DFT results

Compound & Case & Functional & Remark & Result \\
\hline
gaseous Mo(N2)⁻ & sextet, anion of: (dinitrogen)molybdenum & ωB97X-D3(BJ) & - & harmonic wavenumber of normal mode 1 of 3 in order of increasing frequency 23 cm^-1; harmonic wavenumber of normal mode 2 of 3 in order of increasing frequency 59 cm^-1; harmonic wavenumber of normal mode 3 of 3 in order of increasing frequency 2494 cm^-1 \\
the aqueous cleavage of the Si-O bond of Si(OSiH3)F2-OSiH3 (a cluster model of SiO2) by HF2⁻ & 3 further explicit waters, etchant at 1 mol/L, associative path & DLPNO-CCSD(T)/CBS//B3LYP-D4 plus ωB97M-V/SMD solvation & this method missed its lab check & Gibbs free energy barrier at 25 °C (largest rise from the reactants or any preceding minimum) 38.3 kJ/mol; log10(k$_{Eyring}$/s⁻¹) per bond at 25 °C with 1 mol/L etchant 6.1 \\